Calculated properties

intermetallic CuRhAl3 in P3m1, #156 by hybrid DFT (HSE06) (remark: doubtful: it includes the strain energy of another functional's geometry) -> alloy formation enthalpy from the P-3m1 parent compounds Cu2Al3 and Rh2Al3 -130.4 meV per atom